First-principles data

compound	system	theory	remark	energy relative to the adsorbed state N* [eV]
nitrogen interstitial in the subsurface region of Al3Ti(110) (Al-terminated)	the most weakly bound atom of an adsorbed layer of 5.7 N atoms/nm² (4 per cell), with the others left on the surface, most stable site up to 2.15 Å deep	BEEF-vdW on rescaled rev-vdW-DF2 geometries	the same calculation in rev-vdW-DF2 missed its lab check on pure metals	0.15